Simulation summary

| compound | case | theory | remark | result |
|---|---|---|---|---|
| noncentrosymmetric orthorhombic Pca2₁ polymorph of HfO2 | (011) film, εxx = εyy = +2% | r2SCAN+rVV10 | - | average transverse effective charge Z*T of Hf 5.20 e; average transverse effective charge Z*T of O -2.60 e |
| P21/c phase of Hf0.5Zr0.5O2 | epitaxially strained to the (111) plane of the polar phase at +1% biaxial strain, in its own lowest-energy orientation, single Hf16Zr16O64 SQS | r2SCAN+rVV10 | - | average transverse effective charge Z*T of Hf 5.21 e; average transverse effective charge Z*T of Zr 5.28 e; average transverse effective charge Z*T of O -2.62 e |
| oxygen-deficient tetragonal HfO2 (P42/nmc), 3.12% of O sites vacant with no charge compensation | Hf32O62 cell, energetically most favorable orientation of this phase when held to the polar phase's (111) plane at +2% equibiaxial strain | r2SCAN+rVV10 | the tetragonal cell is distorted, and is tetragonal only on average | average transverse effective charge Z*T of Hf 5.12 e; average transverse effective charge Z*T of O -2.64 e |
| monoclinic (P21/c) HfO2 with uncompensated vacancies on 1.56% of the O sites | clamped to the polar phase's (111) plane at +2% biaxial strain, in its own lowest orientation, Hf32O63 cell | r2SCAN+rVV10 | - | average transverse effective charge Z*T of Hf 5.12 e; average transverse effective charge Z*T of O -2.60 e |